1. Ta2WIr (Fm-3m): mBEEF volume 16 Å³/atom
2. 3R-AgAlO₂, under biaxial strain of +1.5% in the (101̄0) plane: PET-MAD-S 1.6 (machine-learned potential) energy relative to the unstrained cell 6.123 meV/atom, mean in-plane stress, positive in tension 5.725 GPa
3. AlGaAs₂O₈ (I4̄m2): DFT-LDA mean electron effective mass 0.28 m_e
4. YAlO₃ (R3̄): r²SCAN formation energy -3.5 eV/atom; vs measured: YAlO3 (perovskite, Pnma): formation enthalpy = -1813.4 kJ/mol, or -3.7589 eV/atom (298 K)
5. In₅P₂Sb₃ (Imm2): PET-MAD-S 1.6 (machine-learned potential) bulk modulus 50 GPa
6. TiPtAl₂ (P4/mmm): r²SCAN density of states within about 0.2 eV of the Fermi level 0.336 states/eV per atom, mean Fermi velocity 4.197 10⁵ m/s, Drude plasma energy (along c) 4.312 eV, resistivity times mean free path, ρλ (mean over directions) 19.57 10⁻¹⁶ Ω m², resistivity times mean free path, ρλ (in the basal plane) 20.79 10⁻¹⁶ Ω m², resistivity times mean free path, ρλ (along c) 17.52 10⁻¹⁶ Ω m²
7. KLuO2 (P63/mmc): B3PW91 calculated smallest direct gap 5.681 eV
8. Al₆PAs₂Sb₃ (P3m1): PET-MAD-S 1.6 (machine-learned potential) lowest optical phonon at the zone centre (negative if imaginary) 37.01 cm⁻¹, mean lattice thermal conductivity at 300 K 24.88 W/(m K), lattice thermal conductivity across the c axis at 300 K 29.00 W/(m K), lattice thermal conductivity along the c axis at 300 K 16.62 W/(m K), mean lattice thermal conductivity at 300 K with a single isotope of each element 25.18 W/(m K)
9. Ca₆ZrSe₈ (Fm3̄m), under biaxial strain of -0.75% in the (001) plane: PET-MAD-S 1.6 (machine-learned potential) energy relative to the unstrained cell 1.026 meV/atom, mean in-plane stress, positive in tension -0.839 GPa
10. Zr3NbGa2N2 (P3m1): r²SCAN lowest optical phonon at the zone centre (negative if imaginary) 76.24 cm⁻¹
11. BaSrRu4Ge2AsP (Amm2): r²SCAN mean distance from Ba to its 22 nearest neighbours 3.637 Å
12. BaAs₃ (P2₁/c): DFT-LDA (remark: doubtful: it includes the strain energy of another functional's geometry) formation energy -0.6 eV/atom